Relaxed structures from a DFT study of interstitial H in amorphous In-Y oxide (In:Y = 5:1)

They can include metastable forms and reference structures, such as a clean host or a free molecule. Learned potentials proposed many of the starting structures, and made any amorphous part.

A periodic cell (HIn50O90Y10, charge +1), relaxed in r2SCAN:
151
Lattice="12.6432 0 0 0 12.6432 0 0 0 12.6432" pbc="T T T"
O 10.908 9.463 0.02
Y 10.093 3.431 0.054
In 6.892 5.081 0.082
O 9.615 1.289 0.19
In 0.692 5.432 0.236
In 10.465 7.257 0.17
O 6.525 0.007 0.372
O 0.096 7.339 0.597
O 9.055 5.546 0.682
In 3.923 6.075 0.835
O 6.206 6.946 0.761
O 2.299 4.415 1.115
O 2.764 11.96 1.123
In 6.58 1.988 1.181
O 12.012 4.131 1.238
O 8.977 11.649 1.313
O 11.985 1.045 1.388
In 3.476 10.007 1.473
O 4.492 2.131 1.583
In 0.841 2.532 1.618
H 8.908 5.792 1.619
O 7.633 9.364 1.599
O 3.708 7.953 1.663
O 1.135 9.787 1.661
In 0.571 11.886 1.841
In 9.875 9.895 1.936
O 6.645 4.023 2.089
In 7.044 11.459 2.142
O 10.664 7.871 2.206
O 9.696 3.164 2.325
Y 9.971 0.816 2.489
O 5.009 11.218 2.509
In 6.916 7.687 2.572
In 0.299 8.114 2.586
In 3.749 0.366 2.739
O 7.641 0.984 2.652
O 11.306 11.33 2.712
O 1.649 0.875 2.867
O 4.123 5.488 2.976
O 8.315 6.365 3.354
In 5.096 3.57 3.459
In 8.214 4.197 3.458
O 0.889 3.329 3.606
Y 11.396 3.92 3.68
O 1.609 6.862 3.658
In 3.733 7.546 3.778
O 3.21 9.579 3.781
In 2.268 4.822 3.898
O 5.025 1.485 4.016
O 9.444 9.61 4.078
O 11.296 1.682 4.182
In 10.057 7.494 4.195
O 5.869 8.346 4.199
O 6.88 11.446 4.443
O 12.201 8.664 4.496
In 7.023 1.035 4.641
In 0.603 1.203 4.642
In 5.012 10.503 4.561
O 11.502 5.975 4.739
In 11.338 10.587 4.702
O 6.822 3.395 4.81
O 3.458 12.223 4.837
O 0.353 11.772 4.926
O 3.729 3.637 5.042
O 9.551 3.878 4.986
O 9.041 0.384 5.085
Y 2.074 10.572 5.428
O 4.277 6.813 5.715
In 0.484 7.053 5.758
In 8.457 10.973 5.774
O 1.75 5.295 5.9
Y 3.834 1.495 6.005
In 10.177 1.922 6.038
O 9.185 6.854 6.033
Y 6.818 7.309 6.066
O 11.784 3.532 6.224
O 6.283 1.377 6.547
O 1.487 1.561 6.453
In 10.344 5.107 6.502
O 1.722 8.563 6.536
O 4.225 10.075 6.464
O 10.415 10.492 6.581
O 7.881 9.166 6.671
In 3.961 4.999 6.769
In 7.001 3.353 6.973
In 1.056 3.724 7.176
O 6.202 5.266 7.154
In 3.704 8.101 7.299
In 9.796 8.367 7.438
O 9.001 3.028 7.536
O 1.781 11.35 7.517
O 11.821 7.717 7.551
O 3.233 3.234 7.67
O 10.911 0.95 7.844
O 5.773 8.099 7.771
O 8.031 11.697 7.848
O 4.298 0.46 7.975
In 0.542 0.402 8.144
In 3.711 11.118 8.245
In 6.498 0.372 8.41
O 1.201 5.579 8.435
Y 0.644 9.442 8.42
In 10.176 11.673 8.485
O 10.675 5.154 8.569
O 0.144 2.658 8.725
O 4.011 6.212 8.656
O 8.227 7.173 8.678
Y 7.142 9.54 8.835
O 5.969 2.655 8.868
O 12.197 11.295 8.913
In 10.699 2.902 9.02
O 2.977 9.206 8.953
In 6.121 6.437 9.119
O 9.503 9.662 9.065
In 3.833 1.964 9.346
O 5.509 11.098 9.359
In 12.239 6.355 9.498
O 1.819 0.827 9.828
In 2.604 5.461 10.01
In 9.12 5.849 10.025
O 0.211 8.276 10.232
In 7.368 2.927 10.347
O 7.244 0.768 10.366
O 9.331 3.632 10.44
O 5.927 8.156 10.432
O 7.112 5.2 10.531
O 3.039 3.46 10.553
In 0.939 2.72 10.651
O 10.079 11.914 10.778
O 0.715 4.855 10.939
Y 3.801 8.678 10.906
O 11.572 2.317 11.134
In 9.627 9.797 11.085
O 4.184 0.77 11.218
O 10.863 6.065 11.168
O 7.587 10.536 11.217
In 5.531 11.781 11.385
O 2.422 10.277 11.489
O 2.946 6.778 11.645
O 8.768 7.925 11.685
In 2.269 12.429 11.69
In 8.383 12.512 11.926
In 11.414 0.439 11.989
Y 0.472 9.416 12.096
In 6.85 8.735 12.257
O 0.278 11.722 12.293
O 7.582 3.097 12.409
O 4.89 4.572 12.432
O 4.997 9.958 12.414
O 1.738 1.868 12.488
In 3.585 2.956 12.553

A periodic cell (HIn50O90Y10, charge +1), relaxed in HSE06:
151
Lattice="12.6432 0 0 0 12.6432 0 0 0 12.6432" pbc="T T T"
O 10.915 9.473 0.004
Y 10.083 3.395 0.063
In 6.892 5.082 0.082
O 9.614 1.273 0.195
In 0.657 5.409 0.245
In 10.454 7.276 0.151
O 6.532 0.008 0.351
O 9.077 5.526 0.648
O 0.086 7.318 0.596
In 3.914 6.105 0.842
O 6.237 6.946 0.778
O 2.306 4.487 1.1
O 2.75 11.948 1.141
In 6.555 1.984 1.178
O 12.007 4.087 1.224
O 8.975 11.646 1.33
O 11.969 1.004 1.389
In 3.482 10.009 1.476
O 4.478 2.114 1.551
In 0.803 2.489 1.629
H 8.937 5.764 1.584
O 7.612 9.377 1.617
O 3.727 7.965 1.686
O 1.132 9.767 1.658
In 0.562 11.859 1.828
In 9.877 9.897 1.936
O 6.643 4.005 2.1
In 7.038 11.468 2.13
O 10.659 7.878 2.185
O 9.705 3.149 2.334
Y 9.96 0.808 2.492
O 5.006 11.236 2.509
O 7.617 0.981 2.647
In 6.943 7.685 2.581
In 0.299 8.1 2.575
In 3.734 0.374 2.74
O 11.314 11.312 2.724
O 1.62 0.843 2.882
O 4.106 5.483 2.994
O 8.346 6.346 3.315
In 8.223 4.186 3.449
In 5.108 3.595 3.489
O 0.902 3.338 3.576
Y 11.405 3.896 3.706
O 1.613 6.868 3.662
In 3.741 7.545 3.791
O 3.228 9.578 3.8
In 2.264 4.827 3.927
O 5.003 1.513 4.008
O 9.454 9.593 4.07
O 11.3 1.666 4.193
In 10.064 7.481 4.174
O 5.883 8.306 4.207
O 6.875 11.444 4.448
O 12.185 8.634 4.476
In 7.001 1.037 4.636
In 5.016 10.507 4.552
In 0.586 1.151 4.656
O 11.501 5.968 4.735
In 11.341 10.552 4.701
O 6.836 3.399 4.809
O 3.467 12.237 4.839
O 9.557 3.881 4.979
O 0.349 11.73 4.963
O 9.013 0.407 5.088
O 3.74 3.659 5.068
Y 2.103 10.588 5.446
O 4.243 6.814 5.735
In 0.485 7.068 5.745
In 8.448 10.981 5.776
O 1.716 5.295 5.91
Y 3.827 1.511 6.013
In 10.16 1.926 6.04
O 9.196 6.868 6.023
Y 6.827 7.314 6.092
O 11.778 3.529 6.224
O 1.473 1.554 6.447
O 6.277 1.388 6.542
In 10.347 5.111 6.484
O 1.716 8.577 6.539
O 4.24 10.08 6.457
O 10.393 10.495 6.563
O 7.879 9.172 6.679
In 3.961 5.003 6.797
In 6.996 3.355 6.973
In 1.043 3.728 7.188
O 6.197 5.263 7.157
In 3.71 8.113 7.3
In 9.794 8.38 7.435
O 8.991 3.04 7.525
O 1.811 11.362 7.534
O 11.818 7.735 7.553
O 3.22 3.234 7.681
O 10.892 0.962 7.844
O 5.776 8.097 7.778
O 8.038 11.714 7.836
O 4.302 0.475 7.973
In 0.552 0.407 8.152
In 3.744 11.128 8.23
In 6.508 0.386 8.407
Y 0.666 9.461 8.415
O 10.687 5.149 8.542
O 1.205 5.565 8.465
In 10.172 11.675 8.471
O 0.137 2.66 8.732
O 4.017 6.203 8.67
O 8.23 7.161 8.674
Y 7.146 9.541 8.833
O 5.978 2.65 8.876
O 3.003 9.225 8.943
O 12.192 11.305 8.86
In 10.699 2.9 9.002
In 6.121 6.447 9.132
O 9.497 9.668 9.068
O 5.541 11.107 9.331
In 3.825 1.951 9.362
In 12.245 6.388 9.472
O 1.79 0.841 9.851
In 2.606 5.456 10.028
In 9.131 5.811 9.977
O 0.253 8.296 10.213
O 7.286 0.784 10.343
In 7.376 2.927 10.348
O 9.343 3.625 10.431
O 5.934 8.169 10.435
O 7.125 5.202 10.527
O 3.049 3.449 10.572
In 0.931 2.721 10.66
O 10.08 11.91 10.782
Y 3.803 8.688 10.896
O 0.718 4.847 10.956
O 11.574 2.299 11.145
O 10.847 6.164 11.097
In 9.615 9.808 11.087
O 4.171 0.664 11.154
O 7.578 10.551 11.227
In 5.548 11.748 11.374
O 2.419 10.262 11.508
O 2.988 6.792 11.624
O 8.755 7.979 11.734
In 2.276 12.418 11.698
In 8.382 12.52 11.917
In 11.413 0.425 11.986
Y 0.475 9.405 12.095
In 6.842 8.74 12.271
O 0.285 11.721 12.286
O 7.56 3.095 12.408
O 4.995 9.951 12.411
O 1.743 1.892 12.512
O 4.891 4.602 12.464
In 3.541 3.042 12.602

A periodic cell (HIn50O90Y10, charge +1), relaxed in r2SCAN:
151
Lattice="12.6432 0 0 0 12.6432 0 0 0 12.6432" pbc="T T T"
O 10.873 9.413 0.031
Y 10.03 3.461 0.087
In 6.974 5.092 0.119
O 9.59 1.285 0.19
In 0.646 5.431 0.202
In 10.309 7.138 0.247
O 6.502 0.007 0.352
O 9.036 5.435 0.504
O 0.067 7.326 0.613
In 3.961 6.086 0.802
O 6.164 6.96 0.751
O 2.272 4.451 1.135
O 2.743 11.958 1.092
In 6.541 1.992 1.18
O 11.991 4.12 1.22
O 8.97 11.637 1.293
O 11.959 1.029 1.378
In 3.443 10.01 1.474
O 4.458 2.134 1.58
In 0.799 2.514 1.588
O 3.642 7.952 1.627
O 7.614 9.366 1.593
O 1.114 9.78 1.63
In 0.55 11.873 1.805
In 9.867 9.889 1.932
O 6.645 4.023 2.113
In 7.031 11.458 2.112
O 10.606 7.848 2.235
O 9.659 3.152 2.368
Y 9.944 0.808 2.477
In 6.898 7.684 2.546
O 4.989 11.236 2.483
O 7.617 0.966 2.626
In 0.284 8.106 2.566
In 3.73 0.377 2.713
O 11.304 11.318 2.71
O 1.629 0.851 2.844
O 4.126 5.507 2.956
In 5.095 3.595 3.478
In 8.209 4.312 3.452
O 0.852 3.301 3.569
O 1.61 6.868 3.65
Y 11.359 3.896 3.676
In 2.224 4.809 3.748
O 8.08 6.48 3.728
In 3.727 7.543 3.752
O 3.183 9.576 3.759
O 5.021 1.497 4.003
O 5.8 8.403 4.146
O 9.44 9.627 4.084
O 11.28 1.654 4.169
In 10.048 7.511 4.224
O 6.883 11.437 4.42
O 12.208 8.668 4.484
In 5.003 10.517 4.519
In 7.015 1.014 4.605
In 0.59 1.181 4.616
O 11.503 5.972 4.714
In 11.336 10.588 4.701
O 6.795 3.459 4.836
O 3.448 12.221 4.818
O 3.647 3.629 4.985
O 9.513 3.915 5.011
O 0.349 11.76 4.958
O 9.039 0.371 5.062
Y 2.076 10.562 5.417
O 4.346 6.721 5.7
In 0.487 7.064 5.721
O 1.648 5.235 5.804
In 8.472 10.982 5.761
Y 6.915 7.388 5.907
Y 3.825 1.492 5.979
In 10.197 1.876 6.038
O 9.284 6.899 6.103
O 11.77 3.491 6.165
O 1.468 1.527 6.433
O 4.266 10.071 6.436
O 6.298 1.334 6.514
In 10.402 5.112 6.495
O 1.794 8.517 6.504
O 10.43 10.466 6.592
In 3.622 5.016 6.693
O 7.909 9.174 6.653
In 7.078 3.276 6.938
In 0.996 3.645 7.139
In 3.802 8.095 7.249
O 6.936 5.387 7.254
In 9.859 8.381 7.488
O 1.811 11.325 7.515
O 9.037 2.893 7.559
O 3.196 3.196 7.631
H 7.775 5.74 7.648
O 11.893 7.708 7.567
O 5.852 8.042 7.725
O 10.969 0.882 7.819
O 8.052 11.686 7.838
O 4.308 0.466 7.947
In 0.533 0.351 8.133
In 3.746 11.114 8.216
In 6.516 0.362 8.387
O 1.287 5.527 8.377
Y 0.727 9.406 8.424
In 10.204 11.642 8.499
O 10.718 5.114 8.561
O 4.112 6.079 8.555
O 0.117 2.643 8.716
O 8.313 7.136 8.723
O 5.977 2.717 8.785
Y 7.155 9.555 8.804
O 3.062 9.173 8.907
O 12.223 11.223 8.93
In 10.685 2.881 9.043
O 9.496 9.659 9.094
In 6.128 6.501 9.189
In 3.826 1.944 9.327
O 5.539 11.112 9.32
In 12.301 6.335 9.457
O 1.804 0.829 9.802
In 2.663 5.433 9.973
In 9.152 5.841 10.135
O 0.395 8.214 10.214
O 7.213 0.799 10.333
In 7.325 2.966 10.33
O 9.309 3.641 10.435
O 5.891 8.221 10.408
O 3.063 3.44 10.54
O 7.092 5.215 10.528
In 0.933 2.715 10.63
O 10.056 11.909 10.771
O 0.751 4.853 10.904
Y 3.75 8.698 10.916
O 11.562 2.319 11.117
O 10.939 6.211 11.12
In 9.586 9.788 11.124
O 4.163 0.735 11.173
O 7.556 10.555 11.213
O 2.36 10.284 11.427
In 5.519 11.775 11.364
O 3.027 6.737 11.582
O 8.7 7.929 11.695
In 2.241 12.42 11.662
In 8.354 12.543 11.9
In 11.383 0.448 11.981
Y 0.412 9.387 12.076
In 6.805 8.754 12.256
O 0.243 11.72 12.273
O 7.525 3.05 12.387
O 4.956 9.97 12.407
O 1.734 1.882 12.471
O 4.937 4.552 12.462
In 3.569 2.994 12.561

A periodic cell (HIn50O90Y10, charge +1), relaxed in HSE06:
151
Lattice="12.6432 0 0 0 12.6432 0 0 0 12.6432" pbc="T T T"
O 10.875 9.424 0.017
Y 10.019 3.438 0.09
In 6.979 5.094 0.118
O 9.589 1.274 0.194
In 0.624 5.41 0.214
In 10.29 7.146 0.22
O 6.509 0.009 0.333
O 9.051 5.42 0.437
O 0.059 7.304 0.613
In 3.963 6.117 0.813
O 6.196 6.962 0.771
O 2.294 4.536 1.113
O 2.726 11.944 1.109
In 6.516 1.993 1.181
O 11.992 4.078 1.199
O 8.967 11.639 1.317
O 11.942 0.985 1.38
O 4.443 2.103 1.537
In 3.448 10.012 1.474
In 0.758 2.466 1.599
O 7.588 9.382 1.604
O 1.109 9.755 1.625
O 3.677 7.967 1.656
In 0.541 11.841 1.794
In 9.865 9.889 1.927
O 6.646 4.009 2.132
In 7.024 11.47 2.099
O 10.582 7.845 2.207
O 9.671 3.155 2.377
Y 9.931 0.806 2.478
O 4.985 11.253 2.483
O 7.595 0.97 2.624
In 6.905 7.7 2.561
In 0.281 8.089 2.554
In 3.717 0.387 2.713
O 11.313 11.293 2.718
O 1.601 0.822 2.856
O 4.112 5.504 2.98
O 0.868 3.312 3.536
In 5.114 3.631 3.524
In 8.216 4.302 3.459
Y 11.37 3.876 3.702
O 8.09 6.474 3.71
O 1.609 6.87 3.654
In 2.226 4.816 3.784
In 3.724 7.547 3.769
O 3.196 9.582 3.776
O 5.002 1.534 3.995
O 9.446 9.614 4.074
O 11.287 1.642 4.175
In 10.052 7.5 4.201
O 5.806 8.384 4.165
O 6.879 11.438 4.423
O 12.178 8.63 4.456
In 5.01 10.516 4.508
In 6.994 1.011 4.601
In 0.577 1.128 4.627
O 11.502 5.963 4.711
In 11.341 10.551 4.696
O 6.811 3.465 4.849
O 3.459 12.243 4.818
O 3.661 3.659 5.024
O 9.524 3.92 5.007
O 0.345 11.717 4.983
O 9.017 0.389 5.062
Y 2.109 10.585 5.435
O 4.292 6.731 5.721
In 0.485 7.08 5.71
O 1.623 5.238 5.824
In 8.47 10.988 5.757
Y 6.936 7.394 5.924
Y 3.821 1.514 5.987
In 10.191 1.872 6.038
O 9.303 6.915 6.092
O 11.767 3.487 6.164
O 1.453 1.52 6.426
O 4.28 10.086 6.429
O 6.299 1.343 6.509
In 10.406 5.117 6.482
O 1.785 8.537 6.501
O 10.414 10.465 6.573
In 3.585 5.032 6.734
O 7.912 9.181 6.658
In 7.087 3.277 6.946
In 0.981 3.636 7.15
O 6.95 5.387 7.246
In 3.813 8.122 7.242
O 9.042 2.887 7.546
In 9.863 8.388 7.485
O 1.835 11.338 7.532
O 3.171 3.192 7.646
O 11.895 7.721 7.563
H 7.772 5.751 7.658
O 5.858 8.039 7.723
O 10.97 0.881 7.814
O 8.062 11.7 7.825
O 4.311 0.483 7.944
In 0.534 0.349 8.142
In 3.774 11.129 8.205
In 6.527 0.376 8.383
O 1.303 5.512 8.407
Y 0.745 9.417 8.418
O 10.733 5.108 8.54
In 10.203 11.638 8.482
O 4.123 6.069 8.576
O 0.108 2.65 8.728
O 8.323 7.11 8.714
O 6 2.711 8.785
Y 7.159 9.559 8.794
O 3.084 9.194 8.894
O 12.218 11.22 8.886
In 10.684 2.875 9.028
O 9.49 9.66 9.093
In 6.135 6.509 9.196
In 3.798 1.921 9.341
O 5.568 11.12 9.287
In 12.314 6.351 9.442
O 1.767 0.84 9.826
In 2.675 5.423 9.995
In 9.165 5.804 10.102
O 0.418 8.227 10.197
O 7.242 0.809 10.317
In 7.327 2.965 10.335
O 9.315 3.626 10.421
O 5.902 8.231 10.403
O 7.103 5.215 10.522
In 0.921 2.717 10.644
O 3.075 3.426 10.562
O 10.054 11.906 10.772
O 0.756 4.851 10.921
Y 3.755 8.707 10.898
O 4.14 0.614 11.097
O 11.559 2.298 11.121
O 10.923 6.285 11.062
In 9.578 9.798 11.121
O 7.552 10.568 11.222
In 5.542 11.744 11.35
O 2.355 10.259 11.453
O 3.075 6.751 11.562
O 8.69 7.974 11.726
In 2.244 12.4 11.669
In 8.354 12.554 11.892
In 11.379 0.434 11.979
Y 0.412 9.37 12.074
In 6.8 8.756 12.263
O 0.247 11.717 12.265
O 7.502 3.047 12.388
O 4.955 9.961 12.397
O 1.736 1.912 12.495
O 4.943 4.582 12.497
In 3.526 3.082 12.614

A periodic cell (HIn50O90Y10, charge -1), relaxed in r2SCAN:
151
Lattice="12.6432 0 0 0 12.6432 0 0 0 12.6432" pbc="T T T"
O 10.839 9.293 0.037
Y 10.031 3.426 0.095
In 6.942 5.068 0.099
O 9.576 1.226 0.209
In 0.633 5.469 0.228
O 6.494 12.639 0.32
In 10.093 7.132 0.38
O 8.989 5.351 0.615
O 0.49 7.419 0.624
In 3.96 6.066 0.793
O 6.149 6.906 0.76
O 2.757 11.987 1.044
In 6.535 1.967 1.149
O 2.248 4.367 1.071
O 11.982 4.155 1.254
O 8.977 11.514 1.339
O 11.963 1.072 1.38
O 6.991 9.53 1.492
In 3.478 10.027 1.482
O 4.457 2.116 1.578
In 0.829 2.566 1.587
O 3.651 7.947 1.616
O 1.182 9.862 1.641
H 8.836 8.086 1.704
In 0.576 11.915 1.785
In 9.991 9.815 1.966
O 6.645 3.973 2.077
In 6.991 11.493 2.12
O 11.02 7.702 2.338
O 9.699 3.095 2.357
Y 9.966 0.779 2.496
In 7.023 7.751 2.494
O 4.935 11.304 2.526
O 7.622 0.943 2.603
In 0.493 8.132 2.615
In 3.7 0.384 2.729
O 11.34 11.325 2.727
O 1.618 0.884 2.837
O 4.126 5.444 2.93
In 8.24 4.271 3.375
In 5.122 3.553 3.453
O 0.901 3.333 3.604
Y 11.404 3.933 3.672
O 8.063 6.403 3.722
O 1.705 6.842 3.726
In 3.824 7.526 3.723
O 3.217 9.552 3.754
In 2.295 4.811 3.907
O 5.023 1.466 4.012
O 5.882 8.376 4.146
O 9.563 9.498 4.066
O 11.303 1.699 4.174
In 9.992 7.364 4.151
O 6.888 11.44 4.441
In 5.006 10.491 4.521
In 7.034 1.041 4.606
In 0.613 1.214 4.634
O 0.058 8.94 4.557
In 11.389 10.565 4.725
O 6.891 3.346 4.759
O 11.565 6.034 4.797
O 3.363 12.228 4.821
O 9.577 3.985 4.937
O 9.057 0.393 5.049
O 3.758 3.618 5.032
O 0.307 11.849 5.08
Y 1.995 10.484 5.379
O 4.34 6.773 5.66
In 0.549 7.084 5.772
In 8.46 10.987 5.782
O 1.789 5.275 5.918
Y 6.881 7.271 5.939
Y 3.822 1.468 5.982
In 10.2 1.927 6.022
O 9.254 6.856 6.093
O 11.789 3.534 6.211
O 1.489 1.591 6.45
O 4.231 10.066 6.409
O 6.315 1.358 6.526
In 10.368 5.104 6.543
O 1.802 8.515 6.619
O 7.907 9.152 6.628
O 10.401 10.495 6.575
In 3.989 4.984 6.746
In 7.023 3.341 6.928
O 6.237 5.248 7.105
In 1.064 3.725 7.179
In 3.783 8.077 7.254
O 9.042 3.074 7.482
In 9.828 8.378 7.451
O 1.793 11.33 7.491
O 11.864 7.774 7.579
O 3.245 3.23 7.662
O 5.832 8.06 7.695
O 10.892 0.945 7.844
O 8.055 11.694 7.832
O 4.295 0.466 7.938
In 0.537 0.378 8.091
In 3.735 11.115 8.176
In 6.51 0.369 8.393
O 1.179 5.561 8.437
Y 0.728 9.442 8.465
In 10.18 11.652 8.509
O 10.684 5.177 8.622
O 4.025 6.182 8.605
O 0.123 2.664 8.711
O 8.244 7.187 8.719
O 5.977 2.644 8.831
Y 7.14 9.509 8.798
O 3.064 9.209 8.892
O 12.203 11.285 8.893
In 10.69 2.914 9.034
In 6.139 6.434 9.077
O 9.501 9.651 9.087
In 3.823 1.954 9.322
O 5.546 11.13 9.279
In 12.241 6.363 9.543
O 1.794 0.831 9.783
In 2.604 5.433 9.971
In 9.113 5.898 10.129
O 0.37 8.218 10.234
O 7.288 0.772 10.326
In 7.352 2.942 10.328
O 9.321 3.65 10.439
O 5.825 8.177 10.362
O 3.02 3.442 10.535
O 7.084 5.188 10.501
In 0.914 2.71 10.638
O 10.063 11.835 10.805
O 0.684 4.842 10.939
Y 3.679 8.668 10.874
O 11.54 2.299 11.116
In 9.542 9.712 11.125
O 4.162 0.757 11.159
O 10.87 6.251 11.246
O 7.523 10.52 11.183
O 2.251 10.294 11.285
In 5.5 11.773 11.326
O 3.033 6.695 11.582
O 8.593 7.876 11.644
In 2.221 12.398 11.626
In 8.356 12.466 11.915
In 11.371 0.434 11.986
Y 0.409 9.358 12.115
In 6.674 8.73 12.216
O 4.808 10.004 12.295
O 0.21 11.708 12.291
O 7.547 3.03 12.379
O 1.708 1.841 12.456
In 3.551 2.957 12.545
O 4.924 4.505 12.451

A periodic cell (HIn50O90Y10, charge -1), relaxed in HSE06:
151
Lattice="12.6432 0 0 0 12.6432 0 0 0 12.6432" pbc="T T T"
O 10.846 9.299 0.027
Y 10.021 3.408 0.099
In 6.941 5.061 0.096
O 9.576 1.215 0.216
In 0.615 5.455 0.25
O 6.503 12.639 0.298
In 10.067 7.138 0.354
O 8.995 5.343 0.542
O 0.544 7.408 0.616
In 3.967 6.095 0.802
O 6.175 6.901 0.768
In 6.52 1.961 1.148
O 2.24 4.394 1.078
O 2.747 11.973 1.062
O 11.975 4.129 1.245
O 11.956 1.051 1.39
O 8.969 11.508 1.359
O 4.452 2.095 1.548
O 6.954 9.525 1.504
In 3.482 10.027 1.492
In 0.807 2.546 1.596
O 3.685 7.957 1.645
O 1.178 9.848 1.647
H 8.844 8.122 1.7
In 0.572 11.898 1.785
In 10.001 9.816 1.953
O 6.648 3.955 2.09
In 6.984 11.493 2.101
O 11.03 7.642 2.299
O 9.7 3.096 2.363
Y 9.956 0.776 2.494
In 7.022 7.753 2.501
O 4.934 11.318 2.532
O 7.6 0.936 2.603
In 0.488 8.112 2.601
In 3.691 0.388 2.733
O 11.341 11.315 2.728
O 1.604 0.872 2.845
O 4.112 5.437 2.944
In 8.239 4.255 3.385
In 5.128 3.571 3.474
O 0.902 3.341 3.59
Y 11.405 3.916 3.692
O 8.09 6.393 3.683
O 1.708 6.838 3.724
In 3.822 7.522 3.741
O 3.236 9.552 3.768
In 2.289 4.812 3.934
O 5 1.491 4.008
O 9.605 9.458 4.038
In 10.003 7.345 4.122
O 11.3 1.691 4.189
O 5.891 8.348 4.16
O 0.056 8.914 4.537
In 5.017 10.485 4.516
O 6.887 11.436 4.452
In 7.01 1.041 4.602
In 0.599 1.178 4.638
In 11.397 10.534 4.714
O 6.893 3.343 4.764
O 11.566 6.034 4.801
O 3.369 12.239 4.826
O 9.582 3.994 4.936
O 9.026 0.423 5.062
O 3.765 3.637 5.052
O 0.316 11.814 5.059
Y 2.017 10.494 5.385
O 4.311 6.775 5.68
In 0.551 7.099 5.758
In 8.446 11.015 5.805
O 1.764 5.277 5.932
Y 3.81 1.48 5.988
In 10.186 1.935 6.029
Y 6.894 7.281 5.961
O 9.261 6.872 6.081
O 11.778 3.538 6.224
O 1.467 1.586 6.445
O 4.241 10.068 6.401
O 6.306 1.363 6.525
In 10.372 5.119 6.531
O 10.382 10.512 6.545
O 1.801 8.523 6.62
O 7.908 9.165 6.636
In 3.986 4.986 6.768
In 7.016 3.338 6.931
O 6.232 5.242 7.105
In 1.05 3.73 7.192
In 3.786 8.087 7.256
In 9.828 8.394 7.439
O 9.029 3.076 7.475
O 1.811 11.336 7.495
O 11.86 7.796 7.57
O 3.231 3.228 7.671
O 5.835 8.057 7.698
O 10.883 0.956 7.848
O 8.064 11.717 7.833
O 4.289 0.475 7.934
In 0.547 0.38 8.101
In 3.757 11.121 8.156
In 6.513 0.38 8.393
O 1.184 5.548 8.474
Y 0.739 9.45 8.457
In 10.182 11.658 8.499
O 10.691 5.181 8.604
O 4.03 6.176 8.617
O 0.117 2.676 8.725
O 8.243 7.181 8.718
O 5.982 2.635 8.84
Y 7.146 9.504 8.801
O 12.199 11.289 8.846
O 3.08 9.226 8.886
In 10.691 2.916 9.02
In 6.14 6.441 9.085
O 9.499 9.66 9.082
In 3.808 1.94 9.333
O 5.568 11.135 9.253
In 12.247 6.379 9.538
O 1.763 0.841 9.805
In 2.612 5.427 9.992
In 9.12 5.873 10.098
O 0.377 8.235 10.219
O 7.326 0.786 10.303
In 7.361 2.941 10.325
O 9.328 3.64 10.425
O 5.835 8.188 10.364
O 7.092 5.188 10.492
O 3.03 3.431 10.552
In 0.905 2.715 10.652
O 10.069 11.835 10.812
Y 3.687 8.678 10.863
O 0.694 4.842 10.966
O 4.146 0.658 11.098
O 11.541 2.287 11.129
In 9.544 9.725 11.12
O 10.85 6.312 11.196
O 7.523 10.533 11.188
O 2.251 10.28 11.306
In 5.512 11.74 11.316
O 3.083 6.706 11.566
In 2.226 12.386 11.635
O 8.584 7.922 11.659
In 8.357 12.48 11.899
In 11.373 0.429 11.995
Y 0.419 9.344 12.119
In 6.676 8.733 12.224
O 4.806 9.994 12.292
O 0.215 11.711 12.294
O 7.521 3.022 12.373
O 1.714 1.859 12.472
O 4.919 4.528 12.486
In 3.516 3.021 12.586
